r2SCAN+U gives Cu2FeTi3(PO4)6 [P1] an average volume per atom of 12 Å³/atom. r2SCAN+U+rVV10 gives Cs2GaTiCl6 [Immm] an average volume per atom of 29 Å³/atom. DFT-r2SCAN predicts that Cu(SeO2)2(AsF6)2 [C2] has a ∂Eg/∂p of -56.9 meV/GPa, a theoretical dE_g/d ln V of 1.01 eV, a theoretical aV (lowest direct gap) of 1.01 eV, a volume dependence of the magnetic moment, ∂ln m/∂ln V of 0.02 and a bulk modulus of 17.8 GPa. r2SCAN+rVV10 predicts that Sb-121 Mossbauer data on RbMnSbCl6 [P312] has a Sb Mössbauer shift δ (w.r.t. InSb) of -10.84 mm/s, a quadrupolar coupling constant at the Sb nucleus of -0.11 mm/s, a Vzz(Sb) of 0.26 ×10²¹ V/m² and an EFG asymmetry parameter η at the Sb site of 0.06.